DFT results

(10-14) surface of MnCl2, top Mn atom (originally bonded to 5 Cl) carrying 2 SCH3 (the surface has 2 Cl fewer), cell area 1.58 nm² / r2SCAN+rVV10 / Bader charge of the Mn atom 1.32 e / overall QTAIM (Bader) charge of the ligands -1.13 e / outward displacement Δz of the manganese atom 0.20 Å / shortest Mn-surface bond distance, d_min 2.45 Å / no. of Mn-surface bonds left 2
silicon carbodiimide nitride (Aea2), substitutional Mn impurity at the Si site (Mn_Si) / DFT (r2SCAN) / net atomic charge of Mn from Bader analysis, defect charge state +1 1.77 e / net atomic charge of Mn from Bader analysis, defect charge state 0 1.72 e / net atomic charge of Mn from Bader analysis, defect charge state -1 1.62 e / net atomic charge of Mn from Bader analysis, defect charge state -2 1.40 e